ωB97X-D3(BJ) gives the MoF5···CH3CH(CH3)OH reactant complex on the gas-phase protonolysis pathway to Mo(CH3CH(CH3)O)F4 + HF (doublet) a Mo-F distance (bond that the reaction breaks) of 1.83 Å, a Mo-F Mayer bond order (bond that the reaction breaks) of 0.94, a H-O distance (bond that the reaction breaks) of 0.97 Å, a H-O Mayer bond order (bond that the reaction breaks) of 0.94, a Mo-O distance (bond that the reaction forms) of 2.18 Å and a Mo-O Mayer bond order (bond that the reaction forms) of 0.35.

ωB97X-D3(BJ) gives the exchange reaction MoOF4(g) + SiH2I2(g) → MoOF3I(g) + SiH2FI(g) a Mo-F distance (reacting bond in the first reactant) of 1.84 Å, a Mo-F Mayer bond order (reacting bond in the first reactant) of 0.90, a Hirshfeld charge on the Mo in the first reactant of 1.13 e, a Si-I distance (reacting bond in the second reactant) of 2.41 Å, a Si-I Mayer bond order (reacting bond in the second reactant) of 1.18 and a Hirshfeld charge on the Si in the second reactant of 0.24 e.